Simulation summary

Compound	Symmetry	Case	Functional	Result	experiment
W2Cr	Cmcm	(001) surface, 10.9 Å film	PBEsol	mean density of states in a window of roughly ±0.2 eV centred on EF 0.817 states/eV per atom	-
InGaAl2Sb4	Amm2	neutral Ga-on-Al antisite (site 2 of 2), 32-atom cell, from the pure elements	PBEsol	formation energy 0.02 eV	-
In3 Pt1 Y4	P4/mmm	-	r2SCAN	lattice parameter a 3.552 Å; cell parameter along the c axis 15.96 Å	-
BC8 silicon	-	(110) facet, 9.3 Å film, hydrogen-capped	HSE06	calculated band gap 0.99 eV	bulk Si (BC8, Ia-3): band gap = 0.03 eV (direct)